Simulation summary

Within HSE06@PBE, hafnon (HfSiO₄) (+1.2% uniaxial deformation along [100]) is found to have a theoretical smallest direct gap of 7.589 eV.

Within PBEsol, InGa₂Sb₂As in P3m1, #156 is found to have a density of 5.567 g/cm³, a mean distance to the nearest neighbour of 2.587 Å, a lattice constant a of 4.309 Å, a lattice constant c of 10.62 Å and a mean distance from the Sb site to its 4 nearest neighbours of 2.697 Å.